lithium metagallate (P4/nmm) / r²SCAN / magnetic moment 0.0 μB/atom
Li₂Fe₁₂P₇ (P-6) / r²SCAN / formation enthalpy -0.4 eV/atom
aluminum(III) oxide (Cmc2₁) / the RPA on formation and cohesion (on r2SCAN's orbitals) / compound formation energy from RPA total energies -3.30 eV/atom / RPA atomization energy per atom 6.06 eV/atom [experiment: Al2O3 (phase not stated): formation enthalpy = -1669.8 kJ/mol (298 K), cohesive energy = 3060 kJ/mol (enthalpy of atomization)]
rock-salt calcium monotelluride / HSE06 / calculated E_g^dir 3.53 eV
PbTiO₄ (I4₁md) / r2SCAN+U / magnetic moment 0.0 μB/atom
tetragonal indium(II) telluride, (110)-oriented surface / r²SCAN / surface energy 0.1 J m⁻²
B20 ruthenium monosilicide, (211)-oriented surface / r²SCAN (remark: may be polar) / surface energy 2.5 J m⁻²
Ge2SeS (P-1) / r2SCAN+rVV10 / bulk modulus B_0 29 GPa
ilmenite-type MgMnO₃ / HSE06 / calculated E_g^dir 4.31 eV / crystal density 4.41 g cm⁻³ / energy relative to competing phases 3 meV atom⁻¹
YZr₄N₄ (I4/m), (310)-oriented surface / r²SCAN / electron work function 2.7 eV
Rb₂HgSnTe₄ (I-42m) / r²SCAN / magnetic moment 0.0 μB/atom
BaAlF5 (P212121) / r²SCAN / calculated VBM–CBM gap 8.7 eV
ZnGa₃Sb₄ (I-42m) / r²SCAN / crystal density 5.55 g cm⁻³ / energy relative to competing phases 28 meV atom⁻¹ / cohesive energy 2.69 eV/atom / Fermi-level density of states 0.30 per eV per atom
Pd₉Si₂ (Pnma), (101)-oriented surface / r²SCAN / surface energy 1.6 J m⁻²
NdVGe₃ (P6₃/mmc) / r²SCAN / crystal density 7.14 g cm⁻³ / energy relative to competing phases -3 meV atom⁻¹ / Fermi-level density of states 0.15 per eV per atom
Fe6Al5Ge (P2/m) / r²SCAN / elastic shear modulus 76 GPa / E 190 GPa